Simulation summary

RbMg4Bi3 (space group P4/mmm) by PET-OMat-S (machine-learned potential) (remark: without LO-TO splitting) => highest zone-center phonon 237 cm⁻¹
Ge3S5Se (space group Cm) by rev-vdW-DF2 => theoretical band gap 0.2 eV
HfGeO4 (space group I41/a), +2.4% biaxial strain in the (001) plane, other dimensions held by r2SCAN => energy relative to the unstrained cell 22.01 meV/atom, mean in-plane stress, positive in tension 13.48 GPa
TiMo2Ni9 (space group Fmmm) by PBEsol => density of states within about 0.4 eV of the Fermi level 0.685 states/eV per atom, shear modulus (Hill average) 107.2 GPa, Young's modulus (Hill average) 280.5 GPa, Poisson's ratio (Hill average) 0.308, longitudinal speed of sound in a polycrystal 6.442 km/s, transverse speed of sound in a polycrystal 3.391 km/s
InTe (space group Fm-3m), +3% shear, axes [001] and [110] by PBEsol (remark: without LO-TO splitting) => highest zone-center phonon 90 cm⁻¹
MgZn4Se4Te (space group Imm2) by PBEsol => bulk modulus 58 GPa
SnGe2Se6 (space group C2/c) by GW (G0W0@r2SCAN) => theoretical smallest direct gap 2.345 eV
Mg4HgS2Se3 (space group R3m) by r2SCAN => hole mass (harmonic mean over directions) 0.385 m_e